DFT results

[r2SCAN meta-GGA] orthorhombic SrPtZn₂Ga [Imm2]: avg. Bader vol. (Sr) = 18.6 Å3, avg. Bader vol. (Pt) = 26.3 Å3, avg. Bader vol. (Zn) = 17.7 Å3, avg. Bader vol. (Ga) = 19.2 Å3
[r2SCAN meta-GGA] hexagonal Zr₆WGa₂ [P6̄2m]: ε_2^inter(0.5 eV) = 104, ε_2^inter(0.75 eV) = 76, ε_2^inter(1 eV) = 52, ε_2^inter(1.25 eV) = 35, ε_2^inter(1.5 eV) = 25, ε_2^inter(2 eV) = 21